Simulation summary

Formula	Symmetry	Functional	Remark	ΔH_mix relative to InGa5N6 (R3) and InAl5N6 (R3) [meV/atom]
InAl2Ga3N6	P1, #1	GGA-PBE	doubtful: it includes the strain energy of another functional's geometry	-3.521